With HSE06-D3(BJ)//r2SCAN+rVV10, we obtain for the etch step *HfCl + HCl(g) → *HfCl-Cl + H (on 1 O), where Cl is shared with Hf (HCl splitting its H-Cl bond; once the site has reacted with 1 HCl) on clean m-HfO2(001) (1.06 nm² supercell) (remark: not checked against measurements; other bonds change too; the surface is metastable, as it has a lower form) a reaction energy of the same dissociation from separated reactants to the lowest-energy product found (bonding may differ from the equation) of -1.55 eV.

Calculations on ZrF4 + SiF2 → Zr(SiF3)F3 (insertion, gas phase) with ωB97M-V on a saddle from the learned potential OrbMol-v2 (remark: not checked against measurements; DFT didn't confirm this saddle) yield an electronic energy of the transition state for step 2 of 2 on the singlet pathway relative to the separated reactants of -68.1 kJ mol⁻¹.

With r2SCAN + transition-state theory with a kT/h prefactor, we obtain for a Si dangling bond (backed by one Ge, one O and one Si) near the interface of HfO2/SiO2 on Si0.5Ge0.5(001) strained to Si (0.4 Å into the Si0.5Ge0.5 from interface 4, the lower (001) face of Si0.5Ge0.5 against SiO2, total charge 0, reaction: Si• + H2O → Si-OH + H) (remark: one path at one site in one model; the released atom ends up bonded, not free; more than one step, with one saddle converged; not checked against measurements) a log10 of the ZPE-corrected forward rate constant in s⁻¹ at 125 °C of -1.8, a log10 of the ZPE-corrected forward rate constant in s⁻¹ at 400 °C of 4.5, a log10 of the ZPE-corrected reverse rate constant in s⁻¹ at 125 °C of -6.0 and a log10 of the ZPE-corrected reverse rate constant in s⁻¹ at 400 °C of 1.9.

Calculations on the surface reaction Mo(NH3)(PF3)2(ads) → Mo(NH3)(PF3)(ads) + PF3(ads) on Mo/N-terminated β-Mo2N(001) with harmonic transition-state theory on RPBE//rev-vdW-DF2 (remark: the path may rise further; only an estimate, as no saddle converged; further bonds break past the saddle) yield a lg(k_fwd/s⁻¹) at 200 °C of 12.2, a lg(k_fwd/s⁻¹) at 300 °C of 12.3, a lg(k_fwd/s⁻¹) at 400 °C of 12.3 and a common logarithm of the rate constant of the back reaction in s⁻¹ per site, at 300 °C and unit coverages of 12.7.